First-principles data

Q: What does GGA-PBE give for the (11-20) surface of TaInSe2 [P-6m2] (6.8 Å film) (remark: doubtful: it includes the strain energy of another functional's geometry)?
A: The surface energy γ is 0.79 J/m2.

Q: What does SevenNet-l3i5 (machine-learned potential) give for the (010) surface of Si2COS [Cc] (12.3 Å film)?
A: The surface energy γ is 1.08 J/m2.

Q: What does SevenNet-l3i5 (machine-learned potential) give for CdZnTe₂(112̄0) surface [P3m1, trigonal] (film 4.5 angstroms in thickness)?
A: The surface energy γ is 0.12 J/m2.

Task: estimate the PBE+D3(BJ) result for InGaS₃(010) surface [Cm, monoclinic] (film 5.8 angstroms in thickness) (remark: doubtful: it includes the strain energy of another functional's geometry).
Answer: surface energy γ 0.63 J/m2

Experiment gives the (110) surface of ZnSe (F-43m) a surface energy of 0.6 J/m² ((110) face, fracture energy, fracture experiments).
Q: What does GGA-PBE give for the (110) surface of zinc-blende ZnSe [F-43m] (8.0 Å film)?
A: The surface energy γ is 0.37 J/m2.

Task: estimate the GGA-PBE result for YTlBr₄(010) surface [Cmmm, orthorhombic] (film 20.9 angstroms in thickness) (remark: doubtful: it includes the strain energy of another functional's geometry).
Answer: surface energy γ 0.03 J/m2

Q: What does SevenNet-0 (machine-learned potential) give for Ni₂Ga₃(0001) surface [P3̄m1, trigonal] (film 14.8 angstroms in thickness)?
A: The surface energy γ is 1.06 J/m2.

Q: What does PET-OMAD-S (machine-learned potential) give for the (111) surface of AuGa2 [Fm-3m] (3.5 Å film)?
A: The surface energy γ is 0.61 J/m2.

Task: estimate the r²SCAN+D3(BJ)-ATM+SOC result for the (010) surface of ZrTa [Cmmm] (14.3 Å film).
Answer: surface energy γ 1.88 J/m2

Task: estimate the GGA-PBE result for full-Heusler TiCo₂Sn(110) surface (film 6.5 angstroms in thickness).
Answer: surface energy γ 1.63 J/m2

Task: estimate the PET-MAD-S 1.6 (machine-learned potential) result for Ag₂S(100) surface [Cmcm, orthorhombic] (film 4.7 angstroms in thickness).
Answer: surface energy γ 0.30 J/m2

Experimentally, Si (Fd-3m) has a surface energy of 1.24 J/m² (single crystal, solid-vapour).
Q: What does SCC-DFTB (tight binding) give for Si-II(001) surface (film 9.8 angstroms in thickness)?
A: The surface energy γ is 0.94 J/m2.

Q: What does optB88-vdW give for the (110) surface of W4Mo [C2/m] (8.5 Å film) (remark: doubtful: it includes the strain energy of another functional's geometry)?
A: The surface energy γ is 3.67 J/m2.

Q: What does GGA-PBE give for wurtzite BP(112̄0) surface (film 14.4 angstroms in thickness)?
A: The surface energy γ is 1.60 J/m2.

Task: estimate the MACE-MPA-0 (machine-learned potential) result for Sc₄InN₅(100) surface [C2/m, monoclinic] (film 13.8 angstroms in thickness).
Answer: surface energy γ 2.75 J/m2

Task: estimate the GGA-PBE result for In₂AlPAs₂(010) surface [Cm, monoclinic] (film 6.3 angstroms in thickness).
Answer: surface energy γ 0.60 J/m2